Simulation summary

Within DFT-PBEsol, Ti2CSn MAX phase (P63/mmc) (+1% uniaxial strain along [0001]) (remark: doubtful: the result may have an error that comes from the set-up or the analysis) is found to have a ρ_c (phonon-limited, 300 K) of 25.21 micro-ohm cm.
Ta (Im-3m) (+1% biaxial strain in the (001) plane) was studied in DFT-PBEsol, where its ρ_c (phonon-limited, 300 K) equals 12.54 micro-ohm cm and its electron mean free path λ (300 K) equals 3.594 nm. Measurements on unstrained Ta (Im-3m) find a resistivity of 13.5 μΩ cm (298 K).
Within DFT-PBEsol, AlB2-type TiB₂ (No. 191) (under biaxial strain of -4.5% in the (0001) plane) (remark: doubtful) is found to have a ρ_c (phonon-limited, 300 K) of 4.902 micro-ohm cm and an EPC constant λ of 0.093. Measurements on unstrained TiB2 (P6/mmm) find a resistivity of 6.5 μΩ cm (single crystal, along c, 293 K).
Within DFT-PBEsol, W₂VN₃ (No. 187) (at the lattice parameters of Nb₂VN₃) is found to have a ρ_c (phonon-limited, 300 K) of 22.10 micro-ohm cm, an EPC constant λ of 0.784 and an electron mean free path λ (300 K) of 3.354 nm.
ZrTiN₂ (No. 123) (1/1 superlattice) was studied in DFT-PBEsol, where its ρ_c (phonon-limited, 300 K) equals 17.69 micro-ohm cm and its electron mean free path λ (300 K) equals 3.425 nm.